Simulation summary

| compound | space group | case | functional | result |
|---|---|---|---|---|
| InGaZnO4 (indium gallium zinc oxide) | P2/m | interstitial H adjacent to an O-site vacancy (H_i–V_O), ordered alloy | HSE06 | magnetic moment (q = +1) 0 Bohr magnetons |
| NiMnO2F2(110) surface | P2/c | F-terminated, with O beneath | r2SCAN+U | outward relaxation of surface F atoms relative to the slab center -0.10 Å |
| Ba8As5Se(101) surface | I-4 | terminated by a half-occupied layer of As, with Ba, As, 2 Ba, As, Ba, As, Ba and As beneath | r2SCAN+rVV10 | work function φ 3.45 eV |
| BaCu2O2(101) surface | I4_1/amd | terminated by a half-occupied layer of Cu, with BaO beneath, from the bulk band edges | HSE06 | VBM depth below vacuum 3.32 eV |
| Sn2O(CN2) (tin(II) oxide carbodiimide) | Pccn | Si incorporated on the N sublattice (Si_N) | r2SCAN with HSE06 band edges | PL FWHM (300 K, electron capture, initial charge 0) 0.45 eV |
| Pd7Se4 | P21212 | - | r²SCAN | E_form -0.30 eV atom⁻¹ |
| Ca8Sb5Te(101) surface | I-4 | Sb-terminated, with Ca and Sb beneath | r2SCAN+rVV10 | work function φ 4.58 eV |
| Sr2Pb2EuCu3O8(101) surface | P4/mmm | terminated by 0.5 O (out of CuO2), with a half-occupied layer of Cu, CuO1.5 (out of CuO2) and O beneath | r²SCAN | work function φ 4.16 eV |